First-principles data

O vacancy with added NH near the a-SiO2/a-InGaZnO4 interface, distance from interface 1 into the amorphous SiO2: 1.6 Å / HISS (remark: one site in one model; a metastable level in HSE06; the passivant doesn't stay bonded at the defect; the same calculation in HSE06 missed its lab check) / Fermi level above the amorphous InGaZnO4 VBM at which charge states +2 and +1 have equal formation energy: 0.87 eV / Fermi level above the amorphous InGaZnO4 VBM at which charge states +1 and 0 have equal formation energy: 0.21 eV